Computed values

We ran LAK on r2SCAN geometries on an O atom (bonded to 3 Ga; 3.63 Å from the defect) at an O vacancy holding one H (charge +1; as H on metal; the missing O was bonded to 1 In, 2 Ga and 1 Zn; nearest metals Ga at 2.0 Å, Ga at 2.2 Å, Zn at 2.2 Å, In at 2.6 Å and Ga at 2.9 Å) in amorphous In-Ga-Zn oxide (In:Ga:Zn = 2:3:1) (remark: such values missed their lab check; a learned potential made the glass; includes a lasting rearrangement of the glass) and found that its nuclear quadrupole coupling constant C_Q of ¹⁷O is 4.58 MHz.
When an O atom (bonded to 1 In and 2 Ga; 3.63 Å from the defect) at an O vacancy holding one H (charge -1; as H on metal; the missing O was bonded to 2 Ga and 1 Zn; nearest metals Zn at 1.4 Å, Ga at 1.4 Å, Ga at 2.0 Å, Zn at 3.4 Å and Zn at 3.7 Å) in a-InGaZnO<sub>4</sub> cooled at a rate of 3 × 10¹² K/s is calculated with HSE06 on r2SCAN geometries (remark: such values missed their lab check; a learned potential made the glass; it may ionize in a larger cell; metals trap two of the electrons, and in HSE06 such forms are almost never as stable as charge +1), the nuclear quadrupole coupling constant C_Q of ¹⁷O is 5.44 MHz.